Calculated properties

monoclinic Pd2CoSe4 (C2/m) by DFT-r2SCAN -> volume 18.1 Å³/atom
YRh2Zn2 (P4/mbm), (100) surface, 10.8 Å film by DFT-r2SCAN -> work function 4.42 eV
tetragonal Ag8Y (I4/mmm), (110)-oriented surface, 12.4 Å thick film by r2SCAN+D3(BJ) (remark: doubtful: it includes the strain energy of another functional's geometry) -> surface energy 1.25 J/m2
W3MoCr2 (P4/mmm) by BLYP (remark: doubtful: it includes the strain energy of another functional's geometry) -> energy of formation 0.09 eV/atom